Computed values

compound; system; method; remark; result
amorphous SiO2 with 4.1 OH per nm²; "band of the rock of CH3 bonded to N (the lower in wavenumber of 2 such; 3 modes per cell) at the reacting site after the step O-H* + Hf(NEtMe)4 → O-Hf(NEtMe)3* + HNEtMe, 1.5 nm² cell"; r2SCAN+rVV10; "not checked against measurements; one small patch, and a learned potential made the glass; the product may have lower forms"; infrared intensity (per cell, field normal to the surface) 2.5 km/mol
slab of Si(001) with an otherwise unterminated 2×1 surface; band of the scissor of SiH2 bonded to two Si (one mode per cell) at the reacting site before the step SiH2* → Si* + H2(g) (bridging the two atoms of one dimer (Si and Si)), cell covering 2.4 square nanometres; r2SCAN+rVV10; not checked against measurements; infrared intensity (per cell, field normal to the surface) 62 km/mol
hydroxylated monoclinic HfO2(-111), with 2.3 terminal OH and 2.3 bridging OH per nm²; band of the Ta-O stretch of O bonded to Hf and Ta (one mode per cell) at the reacting site after the step O-H* + TaCl5 → O-TaCl4* + HCl, 1.3 nm² cell; r2SCAN+rVV10; "not checked against measurements; the product may have lower forms"; infrared intensity (per cell, field normal to the surface) 75 km/mol
a-InGaZnO4 with 6.9 surface OH sites per nm²; "band of the rock of CH3 bonded to C (the highest in wavenumber of 4 such; one mode per cell) at the reacting site before the step O-AlMe(OiPr)* + H2O → O-Al(OH)(OiPr)* + CH4 (earlier: AlMe2(OiPr) monomer binds at O-H and loses Me as CH4), cell covering 1.2 square nanometres"; DFT-PBEsol; "not checked against measurements; one small patch, and a learned potential made the glass; rough, from few k-points"; infrared intensity (per cell, summed over both in-plane directions) 24 km/mol
bare Mo(110); band of the symmetric Mo-F stretch of F bonded to three Mo (one mode per cell) at the reacting site before the step F* + SiF3* → SiF4 (earlier: SiF4 dissociates at its bond to F), 1.1 nm² cell; r2SCAN+rVV10; not checked against measurements; infrared intensity (per cell, field normal to the surface) 0.5 km/mol